First-principles data

With r²SCAN, we obtain for an O atom (bonded to 3 In and 1 Zn; 2.61 Å from the defect) at an O vacancy holding two H (charge +2; as one H on metal and a hydroxyl; the missing O was bonded to 3 In and 1 Zn; nearest metals Zn at 1.7 Å, In at 2.2 Å, In at 2.3 Å, In at 2.5 Å and Zn at 3.0 Å) in amorphous-phase InGaZnO4 (remark: not checked against measurements; a learned potential made the glass; without the cell's charged background, about 0.2 eV higher per unit of positive charge; with the core hole its sign may differ) an initial-state chemical shift of the O 1s binding energy from its mean in the defect-free film of 0.64 eV and an initial-state O 1s core-level shift (CLS) from the same atom's binding energy in the pristine structure of 0.55 eV.